Calculations on Co4 Ge3 P1 Y2 (P4mm, no. 99) with DFT-r2SCAN yield an electric field gradient (EFG) Vzz at phosphorus nuclei of 4.98 ×10²¹ V/m² and an EFG asymmetry parameter η at the P site of 0.00.
With DFT-r2SCAN, we obtain for CaAg2In2 (C2/m) a Ca 3d projected DOS at the Fermi level (states/eV per Ca atom) of 0.39, an Ag 4d projected DOS at the Fermi level (states/eV per Ag atom) of 0.047, an In 5s projected DOS at the Fermi level (states/eV per In atom) of 0.080 and an In 5p projected DOS at the Fermi level (states/eV per In atom) of 0.61.